DFT (r2SCAN) run on Pd7Cu2 (space group P-31m), neutral Cu monovacancy (V_Cu), supercell of 27 atoms finished: electronic density of states near the Fermi level (within about 0.4 eV) = 1.286 states/eV per atom
hybrid DFT (HSE06) run on Hf5Ga2C3 (space group C2/m), neutral C monovacancy (V_C) (site 1 of 2), supercell of 30 atoms finished: electronic density of states near the Fermi level (within about 0.4 eV) = 0.264 states/eV per atom
DFT (PBEsol) run on Ti2Nb2CN3 (space group P4mm), P atom occupying a N lattice site (P_N) (site 3 of 3), 1/12 substitution finished: electronic density of states near the Fermi level (within about 0.4 eV) = 0.447 states/eV per atom
OFR2 run on Ta3Mo2 (space group I4/mmm), V substituting for Mo, 1 in 10 finished: electronic density of states near the Fermi level (within about 0.4 eV) = 0.956 states/eV per atom
DFT (PBEsol) run on Sn2Si9C (space group P3m1), Co atom occupying a Si lattice site (Co_Si) (site 6 of 9), 1/27 substitution finished: electronic density of states near the Fermi level (within about 0.4 eV) = 0.211 states/eV per atom
GAM run on MnFeAs (space group F-43m), Mo substituting for Mn, 1 in 8 (remark: doubtful) finished: electronic density of states near the Fermi level (within about 0.4 eV) = 0.718 states/eV per atom, spin polarisation near the Fermi level = 89.51 %, M_tot per cell = 15 Bohr magnetons, maximum local spin moment = 3.675 Bohr magnetons
DFT (r2SCAN) run on Ba2AuCu3As4 (space group C222), Zn substituting for As (site 1 of 3), 1 in 12 finished: electronic density of states near the Fermi level (within about 0.4 eV) = 0.337 states/eV per atom
DFT (r2SCAN) run on ZnIn2 (space group Fm-3m) (remark: doubtful) finished: electronic density of states near the Fermi level (within about 0.4 eV) = 0.295 states/eV per atom
r2SCAN+rVV10 run on Ti3SiO (space group Cmcm), As atom occupying a Si lattice site (As_Si), 1/6 substitution finished: electronic density of states near the Fermi level (within about 0.4 eV) = 0.477 states/eV per atom
AM05 run on Sr2Rh5Zn5 (space group Pmmm) finished: electronic density of states near the Fermi level (within about 0.4 eV) = 0.632 states/eV per atom
DFT (PBEsol) run on Co6Ni5 (space group P-1) finished: electronic density of states near the Fermi level (within about 0.4 eV) = 1.139 states/eV per atom, spin polarisation near the Fermi level = -63.37 %, maximum local spin moment = 1.700 Bohr magnetons
hybrid DFT (HSE06) run on Ca3IrIn3Ge2 (space group P31m), Si atom occupying a Ge lattice site (Si_Ge), 1/6 substitution finished: electronic density of states near the Fermi level (within about 0.4 eV) = 0.430 states/eV per atom